Calculated properties

Hf₀.₅Zr₀.₅O₂ (Pca2₁) doped with Ge at 6.25% of the cation sublattice, (111) film, +1% biaxial strain, Hf₁₅Zr₁₅Ge₂O₆₄ SQS cell, single domain, axis 1 = long axis, axis 3 ∥ P (fluorite reference) by r2SCAN (remark: not checked against measurements) → elastic constant C44 81 GPa, elastic constant C55 41 GPa, elastic constant C66 92 GPa